{"compound": "TiNF", "space_group": "Pmmn", "method": "r²SCAN+rVV10", "density ρ [g/cc]": 3.94, "energy relative to competing phases [meV per atom]": 58, "energy of cohesion [eV atom⁻¹]": 6.05}
{"compound": "tetragonal potassium manganese chloride K₃Mn₂Cl₇", "space_group": "I4/mmm", "method": "r²SCAN+U", "density ρ [g/cc]": 2.46, "energy relative to competing phases [meV per atom]": 14, "measured": "density 2.45 g/cm³ (K3Mn2Cl7 type, tetragonal, pycnometry)"}
{"compound": "K2PdTe2", "space_group": "Immm", "method": "r²SCAN+rVV10", "density ρ [g/cc]": 4.58, "energy relative to competing phases [meV per atom]": -32, "energy of cohesion [eV atom⁻¹]": 3.19}
{"compound": "LiMn4AsS3", "space_group": "P3m1", "method": "r²SCAN", "density ρ [g/cc]": 3.62, "energy of cohesion [eV atom⁻¹]": 3.85}
{"compound": "orthorhombic intermetallic LaAuAl", "space_group": "Cmc2₁", "method": "r²SCAN", "density ρ [g/cc]": 8.41, "energy relative to competing phases [meV per atom]": 7, "energy of cohesion [eV atom⁻¹]": 4.46, "DOS(EF) [per eV per atom]": 0.46}
{"compound": "cubic lithium copper titanium sulfide LiCu₃TiS₄", "space_group": "P-43m", "method": "r²SCAN+rVV10", "density ρ [g/cc]": 3.85, "energy relative to competing phases [meV per atom]": -27, "energy of cohesion [eV atom⁻¹]": 4.43}
{"compound": "O1-CoO2", "space_group": "P-3m1", "method": "r²SCAN+U", "density ρ [g/cc]": 4.80, "energy relative to competing phases [meV per atom]": 188}
{"compound": "B2 ScZn", "method": "r²SCAN", "density ρ [g/cc]": 4.96, "energy relative to competing phases [meV per atom]": -56, "energy of cohesion [eV atom⁻¹]": 3.16, "DOS(EF) [per eV per atom]": 0.75}
{"compound": "Li2MnF4", "space_group": "C2/m", "method": "PBE+U", "density ρ [g/cc]": 3.01}
{"compound": "AgMnCl4", "space_group": "Fdd2", "method": "r²SCAN+U", "density ρ [g/cc]": 3.67, "energy relative to competing phases [meV per atom]": 24, "DOS(EF) [per eV per atom]": 0.50}
{"compound": "tetragonal nickel hafnium nitride NiHf₂N₂", "space_group": "I4/mmm", "method": "r²SCAN", "density ρ [g/cc]": 12.62, "energy of cohesion [eV atom⁻¹]": 6.95, "DOS(EF) [per eV per atom]": 0.33}
{"compound": "cubic thorium iron antimonide Th₂FeSb₂", "space_group": "Pn-3m", "method": "r²SCAN", "density ρ [g/cc]": 9.22, "energy relative to competing phases [meV per atom]": 212, "energy of cohesion [eV atom⁻¹]": 4.99, "DOS(EF) [per eV per atom]": 0.38}
{"compound": "hexagonal potassium copper zinc antimonide K₂CuZnSb₂", "space_group": "P-6m2", "method": "r²SCAN+rVV10", "density ρ [g/cc]": 4.20, "energy relative to competing phases [meV per atom]": 81, "energy of cohesion [eV atom⁻¹]": 2.57, "DOS(EF) [per eV per atom]": 0.48}
{"compound": "MgMn3As2", "space_group": "P-4m2", "method": "r²SCAN", "density ρ [g/cc]": 5.56, "energy relative to competing phases [meV per atom]": 149, "energy of cohesion [eV atom⁻¹]": 3.17, "DOS(EF) [per eV per atom]": 0.41}
{"compound": "trigonal lithium thallium oxide LiTlO", "space_group": "P3m1", "method": "rev-vdW-DF2", "density ρ [g/cc]": 7.80, "energy relative to competing phases [meV per atom]": 110}
{"compound": "orthorhombic cesium copper sulfide CsCuS", "space_group": "Cmcm", "method": "GGA-PBE", "density ρ [g/cc]": 3.25, "energy of cohesion [eV atom⁻¹]": 3.20}
{"compound": "GdAg4Si2", "space_group": "Cmmm", "method": "r²SCAN", "density ρ [g/cc]": 8.39, "energy relative to competing phases [meV per atom]": 27, "energy of cohesion [eV atom⁻¹]": 3.82, "DOS(EF) [per eV per atom]": 0.31}
{"compound": "monoclinic intermetallic CoNi₁₄In₇", "space_group": "Cm", "method": "r²SCAN", "density ρ [g/cc]": 9.18, "energy relative to competing phases [meV per atom]": 70, "energy of cohesion [eV atom⁻¹]": 4.01, "DOS(EF) [per eV per atom]": 0.76}
{"compound": "hexagonal Fe₆SiAs₂", "space_group": "P-62m", "method": "GGA-PBE", "density ρ [g/cc]": 7.72, "energy of cohesion [eV atom⁻¹]": 4.59, "DOS(EF) [per eV per atom]": 0.81}
{"compound": "RbAgTe", "space_group": "P4/nmm", "method": "GGA-PBE", "density ρ [g/cc]": 5.25, "energy relative to competing phases [meV per atom]": 10, "energy of cohesion [eV atom⁻¹]": 2.51}
{"compound": "tetragonal barium antimonide Ba₇Sb₂", "space_group": "P4/mmm", "system": "spin-paired calculation", "method": "r²SCAN", "density ρ [g/cc]": 4.30, "energy of cohesion [eV atom⁻¹]": 2.84, "DOS(EF) [per eV per atom]": 0.803}
{"compound": "tetragonal rubidium platinum bromide Rb₂PtBr₄", "space_group": "P4/mmm", "method": "r²SCAN+rVV10", "density ρ [g/cc]": 4.55, "energy relative to competing phases [meV per atom]": 47, "energy of cohesion [eV atom⁻¹]": 3.24}
{"compound": "CuMnTeO6", "space_group": "C2", "method": "r²SCAN", "density ρ [g/cc]": 5.89, "energy relative to competing phases [meV per atom]": 13, "energy of cohesion [eV atom⁻¹]": 4.21}
{"compound": "MgNiH2", "space_group": "P4/mmm", "method": "r²SCAN", "density ρ [g/cc]": 4.19, "energy relative to competing phases [meV per atom]": 58, "energy of cohesion [eV atom⁻¹]": 2.96, "DOS(EF) [per eV per atom]": 0.17}